Computed values

According to PBEsol ΔSCF on r2SCAN+rVV10 geometries, a surface Ti atom (bonded to 5 N, and to O of the adsorbate; 0.1 Å above the adsorbate-free surface's top heavy atom) beside intact adsorbed NO on TiN(100) (clean surface) (coverage = 0.86/nm2) (remark: its lab check passed, but had no case like this; its calibration, in a metal, may not carry over) has a Ti 2p3/2 core-level binding energy (CLBE, Fermi-level reference, aligned to one measured peak) of 455.18 eV.
At the HSE06 ΔSCF on r2SCAN+rVV10 geometries level, a surface Ti atom (bonded to 6 O; 2.3 Å below the surface's top heavy atom) of chlorinated rutile TiO2(110), with 2.6 terminal Cl and 2.6 bridging Cl per nm² (remark: its lab check passed, but had no case like this; its calibration, in a metal, may not carry over; less sure for a transition metal in a compound) shows a Ti 2p3/2 core ionization energy (vacuum-level reference, calibrated using one measured peak) of 464.14 eV.
At the r2SCAN ΔSCF on r2SCAN+rVV10 geometries level, a surface Ti atom (bonded to 8 Si, and to S of the adsorbate; level with the adsorbate-free surface's top heavy atom) beside intact adsorbed EtSH on TiSi2(001) (Strukturbericht C54, clean surface) (coverage = 0.64/nm2) (remark: its lab check passed, but had no case like this; the thin slab distorts; the surface is metastable, as it has a lower form; its calibration, in a metal, may not carry over) shows a Ti 2p3/2 core-level binding energy (CLBE, Fermi-level reference, aligned to one measured peak) of 453.86 eV.
According to r2SCAN ΔSCF, a Ti atom (bonded to 5 N at 2.05 to 2.13 Å and 1 O at 2.12 Å; bonded to the added O; 2.2 Å into the electrode from the electrode's outer plane) at O on N's site (in the electrode's outer plane) in a stack of monoclinic HfO2(010) between TiN(001) electrodes (remark: atoms' shifts narrowly missed their lab check; one small model of the interface; the stack has a lower, rebuilt form) has a Ti 2p3/2 core-electron binding energy (CEBE) from the Fermi level, with one-line calibration to experiment of 454.98 eV and a ΔEB(Ti 2p) relative to the electrode-interior average without the defect of -0.11 eV.